First-principles data

formula & method & result \\
\hline
actinium(111)/Ca$_4$Bi$_2$O(001) junction & r2SCAN+rVV10 & shortest nearest-neighbor distance across the interface 3.71 Å; interfacial dipole energy 0.673 eV \\
AlGaN (Al fraction 0.25)–aluminum nitride heterointerface, (0001) orientation, at the in-plane lattice constant of AlN & HSE06+SOC & electron barrier from Al$_{0.25}$Ga$_{0.75}$N into AlN 1.14 eV; calculated band gap of Al$_{0.25}$Ga$_{0.75}$N 3.86 eV; calculated band gap of AlN 5.64 eV \\